Computed values

O5 Si1 Tl2 [Pnnm, no. 58]; r2SCAN meta-GGA; density ρ: 6.87 g/cm^3; energy relative to competing phases: 93 meV atom⁻¹; E_coh per atom: 4.41 eV per atom
Fe3 Pd1(210) [Fm3̄m, no. 225]; r2SCAN meta-GGA; surface energy: 2.2 J/m²
La4 O24 Ru1 W5 [P1, no. 1]; HSE06 hybrid DFT (remark: the magnetic order is undecided); maximum on-site magnetic moment: 0.80 μB; magnetic polarization J: 0.05 T; magnetic energy difference ΔE = E_other − E_FM (lowest-energy other order): 0.0 meV per magnetic atom
Al1 Cs1 Te2 [C2/c, no. 15]; HSE06 hybrid DFT; E_f: -1.0 eV per atom